Simulation summary

1. intermetallic TcNi6Ga [No. 123]: DFT-PBEsol energy of formation -0.1 eV per atom
2. Si2O3(SO4) [No. 8]: r2SCAN0 energy of formation -2.3 eV per atom
3. LuAsO3 [No. 148]: r2SCAN+rVV10 energy of formation -2.5 eV per atom
4. PbHgO2 (lead mercury oxide) [No. 15]: DFT (r2SCAN) energy of formation -0.8 eV per atom
5. CsK2Bi [Fm-3m]: DFT-PBE energy of formation -0.4 eV per atom
6. TaNi2P (tantalum nickel phosphide) [No. 62]: DFT (r2SCAN) energy of formation -0.6 eV per atom
7. gallium monochloride (GaCl) [No. 63]: DFT-PBE energy of formation -0.7 eV per atom
8. W3TeSe5 [No. 12]: r2SCAN+rVV10 energy of formation -0.5 eV per atom
9. Zn3MnS4 (zinc manganese sulfide) [No. 121]: DFT (r2SCAN) energy of formation -1.0 eV per atom
10. intermetallic KMgBi [No. 129]: HSEsol energy of formation -0.6 eV per atom
11. KCuI4 (potassium copper iodide) [No. 63]: r2SCAN+rVV10 energy of formation -0.6 eV per atom
12. orthorhombic potassium cyanide [No. 59]: DFT-PBE energy of formation -0.3 eV per atom [experimental value: KCN (Fm-3m): formation enthalpy = -112.5 kJ/mol (298 K)]
13. InAlSb2 (indium aluminum antimonide) [No. 115]: r2SCAN+rVV10 energy of formation -0.2 eV per atom
14. LiWN2 [P63/mmc]: DFT (r2SCAN) energy of formation -0.7 eV per atom
15. ReO2I2 [No. 123]: r2SCAN+rVV10 energy of formation -0.9 eV per atom
16. Li2InGaTe4 (lithium indium gallium telluride) [No. 121]: HSEsol energy of formation -0.7 eV per atom